DFT results

rhombohedral Al3AsO6 (space group R-3, #148) | r2SCAN+rVV10 | E_f: -2.84 eV per atom
orthorhombic Cs2PbS2 (space group Ibam, #72), no spin | DFT (PBE) | E_f: -0.87 eV per atom
Cs2Ta4O11 (space group R-3m) | r2SCAN meta-GGA | E_f: -2.88 eV per atom
La3TlAs (space group P63/mmc) | r2SCAN meta-GGA | E_f: -0.88 eV per atom
tetragonal NiPt3S4 (space group P42/m, #84) | r2SCAN meta-GGA | E_f: -0.51 eV per atom
Sr(SCN)2 (space group C2/c) | r2SCAN meta-GGA | E_f: -0.56 eV per atom
LiWOF2 (space group P1) | r2SCAN+rVV10 | E_f: -2.21 eV per atom
β-ZnP2 | r2SCAN meta-GGA | E_f: -0.33 eV per atom; vs lab value: ZnP2 (phase not stated): formation enthalpy -101.7 kJ/mol, or -0.3513 eV/atom (298 K)